{"compound": "H at an interstitial site in amorphous In-Ga-Zn oxide (In:Ga:Zn = 1:2:1 at. ratio)", "system": "mean over sites, Fermi level at the conduction band minimum, against ½H2", "method": "HISS", "remark": "a learned potential made the glass; not checked against measurements; some of its traps are shallow in r2SCAN, and may ionise in a larger cell", "charged-state formation energy (q = -1) [eV]": 0.22}
{"compound": "adlayer of Cp on Sc/Si-terminated ScSi(010) (axes c < a < b)", "system": "1.6 nm² cell", "method": "RPBE//rev-vdW-DF2", "remark": "not checked against measurements; at best metastable in rev-vdW-DF2; a forced packing, past saturation", "mean reaction energy per adsorbate for forming the adlayer from CH4(g) and H2(g), at 6.9 nm⁻² [eV]": 8.05}
{"compound": "gas-phase dissociative ionization e⁻ + SiCpF → SiCp + F⁺ + 2 e⁻", "method": "PBE0-D3(BJ)//ωB97X-D3(BJ)", "remark": "not checked against measurements", "reaction threshold energy from thermochemistry at 0 K [eV]": 23.53}
{"compound": "Sb in place of one N atom 4.3 Å below the TiN(100) surface", "method": "rev-vdW-DF2", "remark": "run without spin, though it may be magnetic", "height of the antimony atom over the uppermost atoms of the pristine surface [Å]": -4.20, "off-centre displacement of the antimony atom [Å]": 0.09, "distance between Sb and the closest Ti atom [Å]": 2.37, "q_Bader(Sb) [e]": -0.67, "greatest distance moved by a host atom [Å]": 0.44}